r2SCAN+rVV10 run on adsorbed Zn cluster of size n = 5 on Ir(111), putative global minimum, unreacted with the surface (remark: this method missed its lab check; a larger cell may hold a lower, longer shape) finished: dissociation energy for loss of one atom as an isolated adatom = 0.36 eV
r2SCAN+rVV10 run on Ti_5/TiO2(110) (rutile, clean surface), putative global minimum, unreacted with the surface (remark: this method missed its lab check; the intact adatom is only metastable; a larger cell may hold a lower, longer shape; rests on an intact structure that is metastable against reacting with the surface; depends on the slab's thickness) finished: dissociation energy for loss of one atom as an isolated adatom = -0.74 eV
r2SCAN+rVV10 run on Cu_3 cluster on the clean InP(110) surface, putative global minimum, unreacted with the surface (remark: this method missed its lab check; an atom lies within the surface; may include a change of the surface itself; includes the cost of raising sunken adatoms to the surface; includes a change of depth between the clusters; the intact adatom is only metastable; rests on an intact structure that is metastable against reacting with the surface; the flat form isn't level) finished: dissociation energy for loss of one atom as an isolated adatom = 0.34 eV
RPBE run on Fe_4 cluster on the clean RuO2(110) surface, putative global minimum, unreacted with the surface (remark: the same calculation in r2SCAN+rVV10 missed its lab check; rests on an intact structure that is metastable against reacting with the surface; the slab's magnetism may be an artefact) finished: dissociation energy for loss of one atom as an isolated adatom = 0.40 eV
DFT-PBEsol run on 6-atom Ni cluster on the β-Si3N4(10-10) surface with NH2 and NH groups at 4.5 and 4.5 per nm², respectively, putative global minimum, unreacted with the surface (remark: the same calculation in r2SCAN+rVV10 missed its lab check; may include a change of the surface itself; an atom lies within the surface; rests on an intact structure that is metastable against reacting with the surface; the program warned about an electronic state) finished: dissociation energy for loss of one atom as an isolated adatom = 0.94 eV